Computed values

RaHf(AsO4)2 (space group #12) was studied in r²SCAN + SOC, where its r2SCAN band gap with spin-orbit coupling equals 4.85 eV.
K2AgVSe4 (space group #70) was studied in r²SCAN + SOC, where its r2SCAN band gap with spin-orbit coupling equals 1.22 eV.
Hg2CdSe2S (space group #36) was studied in r²SCAN + SOC, where its r2SCAN band gap with spin-orbit coupling equals 0.08 eV.
Na4SnGe2S6 (space group #5) was studied in r²SCAN + SOC, where its r2SCAN band gap with spin-orbit coupling equals 2.14 eV. In experiments on Na4SnGe2S6 (monoclinic), the band gap is 2.06 eV.
AgMgGaSe3 (space group #8) was studied in r²SCAN + SOC, where its r2SCAN band gap with spin-orbit coupling equals 0.77 eV.
Within r²SCAN + SOC, C15H14N2O6 (space group #2) is found to have a r2SCAN band gap with spin-orbit coupling of 2.13 eV.
AcI2F (space group R3m) was studied in r²SCAN + SOC, where its r2SCAN band gap with spin-orbit coupling equals 3.46 eV.
Within r²SCAN + SOC, Ba3GaBi3 (space group #64) is found to have a r2SCAN band gap with spin-orbit coupling of 0.00 eV.
C9H6IN (space group #14) was studied in r²SCAN + SOC, where its r2SCAN band gap with spin-orbit coupling equals 2.49 eV.
C16H18BrNO4 (space group #4) was studied in r²SCAN + SOC, where its r2SCAN band gap with spin-orbit coupling equals 2.48 eV.
P-Cu2MoS4 was studied in r²SCAN + SOC, where its r2SCAN band gap with spin-orbit coupling equals 1.16 eV.
CaHF (space group #216) was studied in r²SCAN + SOC, where its r2SCAN band gap with spin-orbit coupling equals 5.15 eV.